With r²SCAN with spin-orbit coupling, we obtain for In$_{6}$O$_{12}$W [R-3, No. 148] a proportion of Rashba-type spin texture at the CB edge calculated with r²SCAN of 0.00 % and a valley splitting at the valence band maximum (r2SCAN) of 0.000 meV. With r²SCAN, we obtain for DyTaO4 [C2/c] (remark: 4f moments left out) a net magnetic moment μ of 0.00 Bohr magnetons per atom. Calculations on Cu$_{2}$S$_{4}$SnTl$_{2}$ [Ibam, No. 72] with r²SCAN yield a bulk modulus B of 38 GPa. Calculations on O$_{9}$Sr$_{2}$V$_{3}$ [Cc, No. 9] with r²SCAN+U+rVV10 yield an elastic shear modulus of 37 GPa and an E-modulus of 99 GPa.